compound; case; functional; remark; thermodynamically stable charge state with EF at the valence band maximum of amorphous InGaZnO₄ [e]; stable defect charge for the Fermi level at the bottom of the conduction band of amorphous InGaZnO₄ [e]
silicon on the gallium site near the interface of a-Al₂O₃ on a-InGaZnO₄; interface 2, depth 0.3 Å into a-InGaZnO₄, 5 oxygen neighbors; HISS; "one site in one model; shallow levels aren't counted"; 3; 1
zinc on the silicon site near the interface of a-SiO₂ on a-InGaZnO₄; interface 2, depth 0.5 Å into a-SiO₂, 4 oxygen neighbors; TASK; "one site in one model; shallow levels aren't counted; includes a wider rearrangement of the stack"; -1; -2
C_O-H complex near the a-HfO₂/a-InGaZnO₄ interface; 3.7 Å deep in a-InGaZnO₄, measured from interface 2; TASK; "one site in one model; shallow levels aren't counted; the passivant doesn't stay bonded at the defect; includes a wider rearrangement of the stack; its depth differs with its charge"; 7; 3